Relaxed structures from a DFT study of Sc on Si's site at the Si core of the basal 90° Shockley partial in SiC (P63mc)

They can include metastable forms and reference structures, such as a clean host or a free molecule. Learned potentials proposed many of the starting structures, and made any amorphous part.

The defect in the dipole's cell (C448ScSi447, charge -1), relaxed in r2SCAN:
896
Lattice="19.5304 -20.1947 -1.4829 17.7455 20.1947 1.5496 0 0 12.3107" pbc="T T T"
C 7.015 -2.981 -0.084
Si 5.338 -2.254 -0.104
C 19.114 -17.968 -0.037
Si 20.908 -17.345 -0.037
C 20.989 -15.451 -0.012
C 15.701 -15.413 -0.016
Si 17.47 -14.797 -0.01
Si 22.779 -14.826 -0.004
C 17.502 -12.905 0.013
C 22.815 -12.922 0.023
Si 15.737 -12.277 0.014
Si 21.042 -12.287 0.021
Si 26.389 -12.31 0.048
C 10.427 -10.417 0.024
C 15.734 -10.397 0.034
C 21.049 -10.393 0.041
Si 13.961 -9.781 0.033
Si 19.269 -9.761 0.042
C 8.646 -7.954 0.006
Si 10.418 -7.359 0.038
C 31.824 -5.328 0.018
Si 6.936 -4.854 -0.032
Si 28.139 -4.555 0.006
C 33.793 -2.809 -0.033
Si 32.023 -2.154 -0.018
C 26.397 -10.393 0.055
Si 24.615 -9.748 0.052
C 13.937 -7.902 0.052
C 19.243 -7.865 0.062
C 24.606 -7.836 0.067
C 29.971 -7.814 0.057
Si 15.692 -7.26 0.062
Si 21.015 -7.233 0.068
Si 26.389 -7.175 0.069
C 10.41 -5.51 0.063
C 15.638 -5.376 0.087
C 20.955 -5.342 0.09
C 26.357 -5.268 0.083
Si 12.136 -4.82 0.086
Si 17.385 -4.729 0.093
Si 22.725 -4.696 0.098
C 12.082 -2.935 0.135
C 17.269 -2.836 0.118
C 22.6 -2.803 0.127
Si 15.476 -2.219 0.127
Si 20.782 -2.19 0.122
Si 26.191 -2.101 0.105
C 20.568 -0.305 0.141
Si 18.765 0.321 0.132
Si 10.32 -2.408 0.158
C 15.25 -0.334 0.155
Si 13.425 0.279 0.201
Si 24.044 0.359 0.195
C 25.829 -0.235 0.295
C 9.897 -0.574 0.454
C 8.312 -0.559 1.101
C 29.701 -0.057 1.279
C 4.444 -2.877 1.447
Si 7.892 -2.392 1.442
Si 2.721 -2.214 1.449
C 2.94 -0.318 1.409
Si 4.765 0.293 1.363
Si 31.45 0.412 1.413
C 4.944 2.184 1.429
Si 6.781 2.769 1.438
Si 18.253 -17.332 1.505
C 23.661 -15.471 1.531
C 18.335 -15.439 1.526
Si 14.836 -14.777 1.526
Si 20.114 -14.812 1.532
C 14.857 -12.893 1.549
Si 7.766 -7.353 1.538
C 7.78 -5.497 1.521
C 31.249 -2.815 1.524
Si 34.691 -2.186 1.523
Sc 29.189 -2.139 1.546
C 34.899 -0.289 1.486
Si 36.695 0.333 1.498
C 31.618 2.303 1.494
Si 33.377 2.894 1.508
Si 28.169 3.018 1.519
C 6.823 4.678 1.495
C 28.178 4.87 1.539
Si 29.949 5.449 1.537
Si 10.427 10.45 1.548
C 15.802 12.31 1.531
C 21.101 12.281 1.534
Si 17.585 12.932 1.527
Si 22.872 12.885 1.535
Si 12.244 12.978 1.526
C 17.65 14.824 1.505
C 22.911 14.762 1.511
Si 14.108 15.493 1.498
Si 19.439 15.452 1.5
C 19.567 17.349 1.467
Si 17.824 17.996 1.466
C 20.152 -12.913 1.556
C 25.489 -12.944 1.578
Si 13.091 -12.274 1.55
Si 18.384 -12.283 1.556
Si 23.712 -12.295 1.568
C 13.086 -10.407 1.568
C 18.386 -10.395 1.577
C 23.721 -10.392 1.585
Si 11.311 -9.809 1.566
Si 16.611 -9.766 1.577
Si 21.938 -9.756 1.585
Si 27.292 -9.737 1.597
C 11.299 -7.947 1.577
C 16.583 -7.876 1.598
C 21.918 -7.855 1.604
C 27.295 -7.809 1.605
Si 13.051 -7.3 1.593
Si 18.346 -7.244 1.604
Si 23.697 -7.212 1.61
Si 29.078 -7.132 1.593
C 13.015 -5.426 1.621
C 18.286 -5.357 1.628
C 23.646 -5.317 1.631
C 29.088 -5.172 1.584
Si 9.541 -4.919 1.603
Si 14.748 -4.753 1.631
Si 20.044 -4.716 1.634
Si 25.429 -4.651 1.636
Si 30.975 -4.641 1.563
C 10.51 2.086 1.65
C 21.246 2.227 1.647
C 26.436 2.373 1.636
Si 12.303 2.771 1.649
Si 17.699 2.836 1.642
Si 22.988 2.87 1.646
C 12.237 4.674 1.606
C 17.613 4.725 1.613
C 22.92 4.756 1.61
Si 8.628 5.291 1.562
Si 14.02 5.334 1.605
Si 19.379 5.363 1.608
Si 24.665 5.424 1.595
C 8.636 7.222 1.557
C 13.991 7.241 1.58
C 19.339 7.256 1.584
C 24.642 7.297 1.577
C 29.954 7.321 1.558
Si 12.203 7.869 1.571
Si 17.558 7.879 1.579
Si 22.869 7.89 1.579
Si 28.179 7.918 1.562
C 12.205 9.782 1.552
C 17.551 9.77 1.558
C 22.856 9.763 1.563
Si 15.776 10.409 1.552
Si 21.089 10.395 1.556
Si 26.396 10.377 1.566
C 9.558 -3.088 1.668
C 14.647 -2.86 1.664
C 19.921 -2.823 1.658
C 25.325 -2.755 1.674
Si 12.865 -2.26 1.683
Si 18.118 -2.203 1.658
Si 23.476 -2.166 1.672
C 17.913 -0.317 1.672
C 23.211 -0.284 1.723
Si 16.103 0.309 1.685
Si 21.416 0.334 1.684
C 15.935 2.202 1.652
C 12.575 -0.377 1.766
Si 10.705 0.186 1.894
Si 26.632 0.514 1.877
Si 7.495 0.208 2.748
Si 28.869 0.553 2.775
C 5.625 -0.36 2.874
C 19.113 -17.968 3.042
Si 20.907 -17.345 3.042
Si 6.936 -4.854 3.045
C 7.015 -2.981 2.994
Si 5.338 -2.254 2.974
Si 32.025 -2.155 3.047
C 32.265 -0.256 2.974
Si 2.081 0.321 2.958
Si 34.052 0.351 3.021
C 7.688 2.106 2.968
C 2.249 2.213 2.981
C 34.219 2.244 3.046
C 29.008 2.404 3.043
Si 4.06 2.827 2.976
Si 30.774 2.943 3.038
Si 5.933 5.335 3.035
C 14.981 14.845 3.045
C 20.293 14.806 3.044
Si 22.073 15.421 3.041
Si 16.783 15.468 3.04
C 16.917 17.364 3.013
C 20.988 -15.451 3.067
C 15.692 -15.425 3.061
Si 17.464 -14.803 3.068
Si 22.779 -14.827 3.074
C 17.5 -12.909 3.09
C 22.815 -12.922 3.101
Si 15.736 -12.278 3.092
Si 21.042 -12.287 3.099
Si 26.389 -12.31 3.124
C 10.427 -10.418 3.101
C 15.734 -10.398 3.111
C 21.049 -10.393 3.119
C 26.397 -10.394 3.131
Si 13.961 -9.781 3.111
Si 19.269 -9.761 3.12
Si 24.614 -9.749 3.129
C 8.647 -7.954 3.083
C 13.937 -7.902 3.13
C 19.243 -7.866 3.14
C 24.603 -7.839 3.145
C 29.971 -7.815 3.13
Si 10.418 -7.359 3.116
Si 15.692 -7.26 3.14
Si 21.015 -7.233 3.146
Si 26.386 -7.181 3.148
C 10.41 -5.51 3.14
C 31.824 -5.326 3.115
C 33.793 -2.808 3.094
Si 9.546 2.695 3.14
C 9.529 4.628 3.12
C 25.546 4.824 3.134
C 30.815 4.819 3.071
Si 11.321 5.3 3.135
Si 16.709 5.353 3.146
Si 22.031 5.377 3.145
Si 27.301 5.462 3.089
C 11.31 7.223 3.112
C 16.671 7.252 3.122
C 21.995 7.264 3.122
C 27.294 7.325 3.099
Si 9.53 7.871 3.096
Si 14.884 7.875 3.116
Si 20.22 7.881 3.119
Si 25.519 7.908 3.112
C 9.536 9.793 3.085
C 14.882 9.773 3.094
C 20.207 9.765 3.099
C 25.51 9.77 3.106
Si 13.105 10.421 3.088
Si 18.438 10.403 3.093
Si 23.737 10.383 3.099
C 13.128 12.329 3.071
C 18.459 12.299 3.07
C 23.739 12.257 3.079
Si 14.92 12.949 3.066
Si 20.235 12.917 3.068
C 15.638 -5.376 3.165
C 20.955 -5.342 3.169
C 26.35 -5.28 3.166
Si 12.136 -4.82 3.164
Si 17.385 -4.729 3.171
Si 22.724 -4.696 3.177
Si 28.129 -4.57 3.161
C 12.082 -2.935 3.212
C 17.269 -2.836 3.195
C 22.601 -2.803 3.208
Si 10.32 -2.408 3.235
Si 15.476 -2.219 3.205
Si 20.782 -2.19 3.2
C 15.25 -0.334 3.233
C 20.568 -0.306 3.219
Si 18.765 0.321 3.209
C 13.244 2.171 3.201
C 18.602 2.214 3.185
C 23.866 2.254 3.191
Si 15.018 2.819 3.186
Si 20.356 2.848 3.181
Si 25.575 2.957 3.171
C 14.935 4.711 3.15
C 20.274 4.735 3.152
C 27.987 -2.693 3.285
Si 26.187 -2.11 3.254
Si 13.425 0.279 3.278
Si 24.049 0.36 3.275
C 25.84 -0.232 3.383
C 9.897 -0.574 3.531
C 8.312 -0.559 4.178
C 29.622 -0.207 4.369
Si 4.765 0.293 4.441
C 4.445 -2.877 4.525
Si 7.892 -2.392 4.519
Si 2.722 -2.214 4.528
C 2.94 -0.318 4.488
Si 31.417 0.374 4.492
C 4.944 2.184 4.506
Si 6.781 2.769 4.516
C 19.567 17.349 4.547
Si 17.824 17.996 4.548
C 18.019 19.893 4.52
Si 18.248 -17.334 4.582
C 23.661 -15.471 4.609
C 18.331 -15.442 4.603
Si 14.833 -14.78 4.604
Si 20.112 -14.813 4.609
C 14.857 -12.895 4.627
C 20.151 -12.914 4.633
Si 13.091 -12.275 4.628
Si 18.382 -12.285 4.634
Si 23.712 -12.295 4.647
C 13.086 -10.407 4.645
Si 11.312 -9.809 4.643
Si 7.766 -7.353 4.616
C 7.78 -5.497 4.599
Si 30.921 -4.661 4.638
C 30.993 -2.761 4.596
Si 34.698 -2.184 4.612
Si 29.165 -2.07 4.603
C 34.898 -0.288 4.568
Si 36.695 0.334 4.578
C 31.59 2.271 4.571
Si 33.363 2.878 4.585
Si 28.168 3.019 4.6
C 6.823 4.678 4.572
C 28.178 4.87 4.618
Si 8.628 5.291 4.64
Si 29.949 5.448 4.614
C 8.636 7.222 4.634
C 29.953 7.319 4.636
Si 12.203 7.869 4.649
Si 28.179 7.918 4.639
C 12.205 9.782 4.63
C 17.551 9.77 4.635
C 22.856 9.763 4.64
Si 10.427 10.449 4.621
Si 15.776 10.409 4.629
Si 21.089 10.395 4.634
Si 26.396 10.377 4.643
C 15.802 12.31 4.608
C 21.101 12.281 4.612
Si 17.585 12.933 4.605
Si 22.872 12.885 4.613
Si 12.244 12.978 4.61
C 17.65 14.825 4.583
C 22.911 14.762 4.589
Si 14.109 15.493 4.586
Si 19.439 15.452 4.578
C 25.489 -12.944 4.656
C 18.386 -10.396 4.654
C 23.722 -10.392 4.664
Si 16.611 -9.767 4.655
Si 21.938 -9.756 4.663
Si 27.289 -9.743 4.675
C 11.299 -7.947 4.655
C 16.582 -7.877 4.675
C 21.919 -7.855 4.682
C 27.291 -7.82 4.683
Si 13.051 -7.3 4.671
Si 18.346 -7.244 4.682
Si 23.698 -7.212 4.687
Si 29.078 -7.168 4.674
C 13.015 -5.426 4.699
C 18.285 -5.357 4.706
C 23.645 -5.317 4.711
C 29.088 -5.25 4.668
Si 9.542 -4.919 4.68
Si 14.747 -4.753 4.708
Si 20.044 -4.716 4.712
Si 25.423 -4.647 4.717
C 9.559 -3.088 4.745
C 14.646 -2.86 4.741
C 19.921 -2.823 4.736
Si 18.117 -2.203 4.736
C 17.913 -0.317 4.75
C 10.51 2.086 4.727
C 15.935 2.202 4.73
C 21.246 2.228 4.725
C 26.432 2.384 4.715
Si 12.303 2.771 4.727
Si 17.699 2.836 4.719
Si 22.987 2.871 4.722
C 12.237 4.674 4.683
C 17.613 4.725 4.69
C 22.92 4.757 4.688
Si 14.02 5.334 4.683
Si 19.379 5.363 4.686
Si 24.664 5.424 4.672
C 13.991 7.241 4.658
C 19.339 7.256 4.661
C 24.642 7.296 4.654
Si 17.558 7.879 4.657
Si 22.869 7.89 4.657
C 25.287 -2.752 4.777
Si 12.865 -2.26 4.761
Si 23.458 -2.163 4.761
C 12.575 -0.377 4.844
C 23.208 -0.281 4.801
Si 16.102 0.309 4.762
Si 21.414 0.335 4.762
Si 10.705 0.186 4.971
Si 26.624 0.534 4.96
Si 7.496 0.208 5.825
Si 28.836 0.541 5.874
C 5.626 -0.36 5.951
Si 2.082 0.321 6.036
C 7.689 2.106 6.046
C 19.109 -17.97 6.118
Si 20.906 -17.346 6.119
C 20.987 -15.452 6.144
C 15.691 -15.425 6.139
Si 17.464 -14.804 6.146
Si 6.936 -4.854 6.123
C 7.016 -2.981 6.071
C 33.743 -2.811 6.146
Si 5.339 -2.254 6.051
Si 31.965 -2.153 6.126
C 32.244 -0.265 6.051
Si 34.042 0.347 6.097
C 2.248 2.213 6.059
C 34.21 2.239 6.123
C 29.01 2.392 6.115
Si 4.061 2.827 6.054
Si 30.769 2.938 6.117
C 30.813 4.814 6.148
Si 5.933 5.335 6.112
C 18.459 12.298 6.148
Si 14.922 12.946 6.145
Si 20.235 12.917 6.146
C 14.985 14.839 6.127
C 20.294 14.806 6.122
Si 22.073 15.421 6.118
Si 16.785 15.466 6.121
C 16.921 17.363 6.1
Si 22.778 -14.827 6.152
C 17.499 -12.909 6.168
C 22.815 -12.922 6.179
Si 15.735 -12.279 6.169
Si 21.041 -12.288 6.177
Si 26.389 -12.311 6.203
C 10.428 -10.417 6.179
C 15.734 -10.398 6.189
C 21.049 -10.393 6.197
C 26.397 -10.396 6.21
Si 13.961 -9.781 6.188
Si 19.269 -9.762 6.197
Si 24.617 -9.746 6.207
C 8.646 -7.954 6.161
C 13.937 -7.902 6.208
C 19.243 -7.866 6.218
C 24.61 -7.831 6.223
C 29.973 -7.828 6.212
Si 10.418 -7.359 6.193
Si 15.691 -7.26 6.217
Si 21.015 -7.233 6.224
Si 26.395 -7.174 6.224
C 10.41 -5.51 6.218
C 15.637 -5.377 6.243
C 20.954 -5.342 6.247
C 26.374 -5.255 6.241
C 31.814 -5.316 6.184
Si 12.136 -4.82 6.241
Si 17.384 -4.729 6.248
Si 28.177 -4.572 6.2
C 28.164 -2.601 6.196
Si 9.546 2.695 6.218
C 9.529 4.628 6.197
C 14.935 4.71 6.228
C 20.274 4.736 6.229
C 25.545 4.828 6.212
Si 11.321 5.3 6.212
Si 16.709 5.353 6.224
Si 22.03 5.378 6.223
Si 27.3 5.463 6.166
C 11.31 7.222 6.19
C 16.671 7.251 6.199
C 21.995 7.265 6.199
C 27.293 7.325 6.177
Si 9.531 7.871 6.173
Si 14.884 7.874 6.193
Si 20.22 7.881 6.197
Si 25.519 7.908 6.189
C 9.536 9.792 6.162
C 14.883 9.772 6.172
C 20.207 9.765 6.176
C 25.51 9.77 6.183
Si 13.105 10.419 6.167
Si 18.438 10.403 6.17
Si 23.737 10.383 6.176
C 13.129 12.326 6.151
C 23.739 12.257 6.157
Si 22.723 -4.695 6.255
C 12.082 -2.935 6.29
C 17.267 -2.836 6.272
C 22.591 -2.802 6.292
Si 10.32 -2.408 6.313
Si 15.475 -2.219 6.282
Si 20.776 -2.19 6.281
Si 26.208 -2.081 6.296
C 15.25 -0.334 6.31
C 20.567 -0.305 6.297
Si 18.765 0.321 6.287
C 13.244 2.171 6.279
C 18.602 2.214 6.263
C 23.865 2.257 6.269
Si 15.018 2.819 6.263
Si 20.356 2.849 6.259
Si 25.571 2.963 6.251
Si 13.425 0.279 6.356
Si 24.044 0.364 6.353
C 25.836 -0.221 6.459
C 9.898 -0.574 6.609
C 8.312 -0.559 7.256
C 29.626 -0.193 7.455
Si 4.766 0.293 7.519
C 4.447 -2.877 7.602
Si 7.893 -2.392 7.597
Si 2.725 -2.214 7.605
C 2.942 -0.318 7.565
C 34.889 -0.291 7.641
Si 31.416 0.382 7.577
C 4.944 2.184 7.584
Si 6.781 2.769 7.594
C 19.568 17.348 7.626
Si 17.825 17.995 7.628
C 18.02 19.892 7.598
Si 18.249 -17.334 7.66
C 23.661 -15.471 7.686
C 18.332 -15.441 7.681
Si 14.834 -14.779 7.682
Si 20.112 -14.813 7.686
C 14.857 -12.895 7.704
C 20.151 -12.914 7.711
C 25.489 -12.944 7.734
Si 13.091 -12.274 7.705
Si 18.382 -12.285 7.711
Si 23.713 -12.294 7.724
C 13.086 -10.407 7.723
C 18.386 -10.396 7.731
C 23.723 -10.389 7.741
Si 11.311 -9.809 7.721
Si 16.611 -9.766 7.732
Si 21.94 -9.755 7.74
C 11.299 -7.947 7.733
Si 7.766 -7.353 7.694
Si 13.05 -7.3 7.749
Si 29.079 -7.167 7.748
C 7.78 -5.497 7.677
C 29.091 -5.238 7.737
Si 30.924 -4.658 7.72
C 31.002 -2.758 7.686
Si 34.673 -2.186 7.679
Si 29.206 -2.049 7.665
Si 36.691 0.332 7.653
C 31.59 2.274 7.65
Si 33.363 2.879 7.664
Si 28.168 3.016 7.676
C 6.823 4.678 7.65
C 28.178 4.868 7.693
Si 8.628 5.29 7.717
Si 29.949 5.447 7.692
C 8.637 7.222 7.712
C 13.992 7.24 7.735
C 19.339 7.256 7.739
C 24.642 7.298 7.732
C 29.953 7.319 7.713
Si 12.204 7.867 7.727
Si 17.558 7.879 7.735
Si 22.868 7.89 7.734
Si 28.179 7.919 7.716
C 12.207 9.778 7.708
C 17.551 9.77 7.713
C 22.856 9.763 7.718
Si 10.429 10.441 7.702
Si 15.777 10.408 7.707
Si 21.089 10.394 7.711
Si 26.396 10.377 7.721
C 15.803 12.309 7.687
C 21.101 12.281 7.689
Si 17.586 12.931 7.684
Si 22.872 12.885 7.69
Si 12.242 12.977 7.686
C 17.652 14.823 7.662
C 22.911 14.762 7.666
Si 14.101 15.487 7.658
Si 19.44 15.451 7.656
Si 27.29 -9.743 7.752
C 16.582 -7.877 7.753
C 21.921 -7.852 7.759
C 27.293 -7.817 7.76
Si 18.345 -7.245 7.759
Si 23.701 -7.208 7.765
C 13.015 -5.426 7.776
C 18.284 -5.357 7.783
C 23.654 -5.311 7.786
Si 9.542 -4.919 7.758
Si 14.747 -4.753 7.786
Si 20.041 -4.715 7.789
Si 25.437 -4.644 7.791
C 9.559 -3.088 7.823
C 14.646 -2.86 7.819
C 19.913 -2.823 7.814
C 25.333 -2.746 7.831
Si 12.865 -2.261 7.839
Si 18.114 -2.203 7.814
Si 23.471 -2.161 7.828
C 17.912 -0.317 7.827
Si 16.102 0.309 7.84
Si 21.414 0.335 7.84
C 10.51 2.086 7.805
C 15.935 2.202 7.807
C 21.246 2.228 7.803
C 26.431 2.387 7.793
Si 12.303 2.771 7.804
Si 17.699 2.836 7.797
Si 22.987 2.872 7.801
C 12.237 4.673 7.761
C 17.613 4.725 7.768
C 22.919 4.758 7.766
Si 14.02 5.333 7.76
Si 19.379 5.363 7.763
Si 24.663 5.426 7.75
C 12.575 -0.377 7.921
C 23.212 -0.281 7.879
Si 10.705 0.186 8.049
Si 26.625 0.538 8.04
Si 7.496 0.208 8.903
C 5.626 -0.36 9.029
Si 28.837 0.548 8.959
C 7.016 -2.981 9.149
Si 5.339 -2.254 9.129
C 32.245 -0.263 9.13
Si 2.082 0.321 9.111
C 7.688 2.106 9.123
C 2.249 2.213 9.135
Si 4.061 2.827 9.131
C 19.114 -17.968 9.194
Si 20.908 -17.345 9.196
C 20.989 -15.451 9.221
C 15.692 -15.424 9.217
Si 17.465 -14.803 9.223
Si 22.779 -14.826 9.229
C 17.5 -12.908 9.246
Si 15.736 -12.277 9.246
C 8.646 -7.954 9.239
Si 6.936 -4.854 9.201
C 33.744 -2.81 9.225
C 28.17 -2.598 9.214
Si 31.967 -2.151 9.216
Si 34.043 0.347 9.175
C 34.211 2.24 9.201
C 29.009 2.398 9.192
Si 30.77 2.939 9.198
C 30.813 4.816 9.226
Si 5.932 5.334 9.19
Si 27.299 5.467 9.241
C 9.536 9.789 9.241
C 14.882 9.772 9.25
Si 13.105 10.419 9.244
Si 18.439 10.402 9.248
C 13.128 12.329 9.227
C 18.46 12.297 9.225
C 23.739 12.257 9.234
Si 14.921 12.946 9.222
Si 20.236 12.917 9.224
C 14.98 14.841 9.201
C 20.295 14.805 9.199
Si 22.074 15.421 9.196
Si 16.782 15.466 9.195
C 16.904 17.364 9.169
C 22.815 -12.921 9.256
Si 21.042 -12.287 9.254
Si 26.389 -12.311 9.28
C 10.427 -10.417 9.256
C 15.734 -10.397 9.266
C 21.049 -10.392 9.274
C 26.397 -10.395 9.287
Si 13.961 -9.781 9.266
Si 19.269 -9.761 9.274
Si 24.617 -9.746 9.284
C 13.937 -7.902 9.285
C 19.243 -7.865 9.295
C 24.61 -7.83 9.3
C 29.973 -7.826 9.287
Si 10.418 -7.359 9.271
Si 15.691 -7.26 9.295
Si 21.015 -7.232 9.301
Si 26.396 -7.172 9.303
C 10.41 -5.51 9.296
C 15.637 -5.377 9.32
C 20.954 -5.342 9.322
C 26.376 -5.253 9.318
C 31.815 -5.315 9.262
Si 12.136 -4.82 9.319
Si 17.384 -4.729 9.326
Si 22.723 -4.694 9.33
Si 28.179 -4.568 9.273
C 18.602 2.214 9.34
C 23.865 2.257 9.346
Si 9.546 2.694 9.296
Si 15.018 2.818 9.341
Si 20.355 2.849 9.336
Si 25.571 2.964 9.33
C 9.529 4.628 9.275
C 14.935 4.71 9.306
C 20.274 4.736 9.307
C 25.545 4.829 9.29
Si 11.321 5.299 9.29
Si 16.709 5.353 9.302
Si 22.03 5.378 9.301
C 11.31 7.221 9.268
C 16.671 7.251 9.277
C 21.995 7.265 9.277
C 27.293 7.328 9.252
Si 9.53 7.869 9.252
Si 14.884 7.874 9.271
Si 20.22 7.881 9.275
Si 25.518 7.909 9.267
C 20.208 9.765 9.254
C 25.51 9.771 9.261
Si 23.737 10.383 9.254
C 12.082 -2.935 9.368
C 17.267 -2.836 9.351
C 22.591 -2.802 9.355
Si 10.32 -2.408 9.391
Si 15.475 -2.219 9.361
Si 20.776 -2.19 9.352
Si 26.212 -2.08 9.372
C 15.25 -0.334 9.388
C 20.566 -0.305 9.373
Si 13.425 0.279 9.434
Si 18.764 0.321 9.364
Si 24.047 0.364 9.433
C 13.244 2.171 9.356
C 25.842 -0.221 9.539
C 9.898 -0.574 9.687
C 8.312 -0.559 10.334
C 29.619 -0.192 10.532
C 2.94 -0.318 10.642
Si 4.765 0.293 10.596
Si 18.254 -17.332 10.736
C 4.445 -2.877 10.68
Si 7.892 -2.392 10.675
Si 2.721 -2.214 10.681
Si 34.698 -2.185 10.748
Si 29.175 -2.054 10.732
C 34.902 -0.289 10.713
Si 36.696 0.334 10.728
Si 31.419 0.378 10.66
C 4.944 2.184 10.661
C 31.591 2.274 10.729
Si 6.781 2.769 10.671
Si 33.365 2.879 10.743
C 6.823 4.678 10.728
C 17.652 14.823 10.736
C 22.911 14.762 10.744
Si 14.102 15.487 10.737
Si 19.44 15.451 10.732
C 19.568 17.348 10.698
Si 17.825 17.995 10.698
C 18.021 19.892 10.671
C 23.661 -15.471 10.764
C 18.335 -15.439 10.758
Si 14.837 -14.774 10.76
Si 20.114 -14.812 10.764
C 14.858 -12.891 10.782
C 20.152 -12.913 10.788
C 25.489 -12.944 10.812
Si 13.091 -12.273 10.783
Si 18.384 -12.283 10.788
Si 23.712 -12.294 10.801
C 13.086 -10.406 10.801
C 18.386 -10.394 10.809
C 23.722 -10.39 10.818
Si 11.311 -9.809 10.799
Si 16.611 -9.766 10.81
Si 21.939 -9.756 10.818
Si 27.289 -9.741 10.829
C 11.299 -7.947 10.81
C 16.582 -7.876 10.83
C 21.919 -7.854 10.836
C 27.292 -7.817 10.838
Si 7.766 -7.353 10.771
Si 13.05 -7.3 10.826
Si 18.346 -7.244 10.837
Si 23.699 -7.211 10.843
Si 29.078 -7.163 10.824
C 7.78 -5.497 10.755
C 29.091 -5.242 10.808
Si 9.542 -4.919 10.836
Si 30.923 -4.656 10.802
C 30.998 -2.754 10.776
Si 28.166 3.029 10.75
C 12.237 4.673 10.839
C 17.613 4.725 10.846
C 22.92 4.757 10.844
C 28.176 4.878 10.766
Si 8.628 5.29 10.796
Si 14.02 5.333 10.838
Si 19.379 5.363 10.841
Si 24.664 5.425 10.829
Si 29.948 5.451 10.769
C 8.637 7.222 10.79
C 13.992 7.24 10.813
C 19.339 7.256 10.817
C 24.642 7.297 10.81
C 29.954 7.321 10.79
Si 12.204 7.867 10.804
Si 17.558 7.879 10.813
Si 22.869 7.89 10.812
Si 28.178 7.918 10.794
C 12.206 9.778 10.785
C 17.551 9.77 10.791
C 22.856 9.763 10.796
Si 10.429 10.442 10.779
Si 15.777 10.408 10.785
Si 21.089 10.394 10.789
Si 26.396 10.377 10.799
C 15.803 12.308 10.763
C 21.101 12.281 10.767
Si 17.586 12.931 10.76
Si 22.872 12.885 10.768
Si 12.242 12.979 10.763
C 13.015 -5.426 10.854
C 18.285 -5.357 10.86
C 23.647 -5.316 10.861
Si 14.747 -4.753 10.864
Si 20.044 -4.715 10.867
Si 25.425 -4.644 10.865
C 9.559 -3.088 10.901
C 14.646 -2.86 10.897
C 19.921 -2.823 10.891
C 25.288 -2.75 10.885
Si 12.865 -2.261 10.917
Si 18.117 -2.203 10.891
Si 23.458 -2.163 10.895
C 17.913 -0.317 10.905
Si 16.102 0.309 10.918
Si 21.412 0.335 10.916
C 10.51 2.086 10.883
C 15.935 2.202 10.885
C 21.245 2.228 10.88
C 26.433 2.386 10.87
Si 12.303 2.771 10.882
Si 17.699 2.836 10.875
Si 22.987 2.871 10.879
C 12.575 -0.377 10.999
C 23.205 -0.282 10.953
Si 10.705 0.186 11.127
Si 26.634 0.537 11.127
Si 7.495 0.208 11.981
Si 28.862 0.572 12.048
C 28.008 -2.661 12.144
C 5.625 -0.36 12.107
C 32.274 -0.259 12.201
Si 2.081 0.321 12.189
Si 34.055 0.35 12.248
C 7.688 2.106 12.201
C 2.249 2.213 12.213
Si 4.061 2.827 12.208
C 16.921 17.362 12.238
C 34.22 2.244 12.277
C 29.01 2.428 12.258
Si 30.774 2.95 12.276
C 30.817 4.825 12.302
Si 5.933 5.335 12.268
Si 27.3 5.464 12.321
C 11.31 7.222 12.345
C 27.294 7.326 12.332
Si 9.531 7.871 12.33
Si 14.884 7.874 12.349
Si 25.519 7.908 12.345
C 9.536 9.793 12.319
C 14.883 9.772 12.327
C 20.207 9.765 12.332
C 25.51 9.77 12.339
Si 13.105 10.419 12.32
Si 18.438 10.403 12.326
Si 23.737 10.383 12.332
C 13.13 12.326 12.302
C 18.459 12.298 12.303
C 23.739 12.257 12.312
Si 14.922 12.946 12.298
Si 20.235 12.917 12.301
C 14.985 14.839 12.275
C 20.294 14.806 12.277
Si 22.073 15.421 12.274
Si 16.785 15.466 12.27
C 13.244 2.171 12.434
C 18.602 2.214 12.418
C 23.865 2.254 12.423
Si 9.546 2.695 12.373
Si 15.018 2.819 12.419
Si 20.356 2.848 12.414
Si 25.573 2.959 12.408
C 9.529 4.628 12.353
C 14.935 4.71 12.384
C 20.274 4.735 12.385
C 25.546 4.826 12.369
Si 11.321 5.3 12.368
Si 16.709 5.353 12.379
Si 22.031 5.377 12.379
C 16.671 7.251 12.355
C 21.995 7.264 12.355
Si 20.22 7.881 12.352
C 18.02 19.893 13.75
